Simulation summary

* polar orthorhombic HfO2 (space group 29) with cation-site Mg at 6.25% and compensating O vacancies on 3.12% of the O sublattice, fully relaxed, one Hf30Mg2O62 SQS, uniform shift-across (SA) switching path through Pbcm, O passing through the cation planes: GGA-PBEsol (remark: not checked against measurements) polarization switching barrier 165.3 meV per formula unit, E_reversed − E_initial (dopants fixed in place) 17.5 meV per formula unit, spontaneous polarization Ps (half the switched charge along c) 68.9 μC cm⁻²
* tetragonal (P42/nmc) HfO2 with Al on 6.25% of the cation sites and F on 3.12% of the anion sites, stress-free, one quasi-random Hf30Al2O62F2 cell: r2SCAN+rVV10 effective CN of Al 4.4, average length of bonds to Al 1.843 Å, effective CN of Hf 6.5, average length of bonds to Hf 2.126 Å, effective CN of O 3.1, average length of bonds to O 2.103 Å
* m-HfO2, interstitial carbon atom (C_i), charge +3, spin 1/2, about C1 symmetry, nucleus: Hf with 7 O at 2.01 to 2.33 Å, 4.52 Å from the atom with the most spin: DD-PBE0 on HSE06 geometries (remark: this charge is never the stable one) net spin within the atom's Voronoi cell 0.005 electrons
* β-Si3N4, phosphorus–oxygen defect pair (P_Si–O_i), charge -1, atom: O with 1 P at 1.49 Å, part of the defect: HSE06 ΔSCF on r2SCAN geometries (remark: such values missed their lab check) O 1s BE shift referenced to the oxygen-on-nitrogen defect with charge +1 -4.61 eV
* product-side complex on the gas-phase ligand-exchange pathway from SnCl4 + AlH(CH3)2 to SnHCl3 + Al(CH3)2Cl, in the singlet electronic state: ωB97X-D3(BJ) Al–Cl distance (bond formed in the reaction) 2.21 Å, Mayer bond index of the Al-Cl bond that the reaction creates 0.81
* Cu [Fm-3m, #225], (110) equi-biaxial tensile straining with free Poisson relaxation perpendicular to the plane: r²SCAN change in volume when biaxially strained by 0.8% 1.0 %, change in volume when biaxially strained by 2% 2.5 %, change in volume when biaxially strained by 4% 5.3 %, change in volume when biaxially strained by 6% 8.4 %
* CH2CCH adsorbed on Ru(10-11): RPBE//rev-vdW-DF2 (remark: the same calculation in rev-vdW-DF2 missed its lab check) E_f (vs. CH4(g), H2(g)) 3.21 eV
* ZrO2:(Gd,Nb) in the polar Pca2₁ phase, on 12.5% and 12.5% of cation sites respectively, unstressed, a single quasi-random Zr24Gd4Nb4O64 supercell, uniform P reversal in which polar and spacer layers trade places: HSE06 on r2SCAN+rVV10 geometries (remark: 4f levels left out) calculated bandgap energy (at the transition state) 4.72 eV